an unsupported (110) thin film of polar orthorhombic HfO2 (space group Pmn21) with a thickness of 5 metal-atom layers (indexed on a 3.4 × 5.1 × 3.8 Å cell, with 1 HF taken up on each face per 47 Å² cell) was studied in LDA on r2SCAN+rVV10 geometries (remark: not checked against measurements; sensitive to the arrangement of H), where its absolute difference in E_vac between the top and bottom surfaces equals 0.00 eV.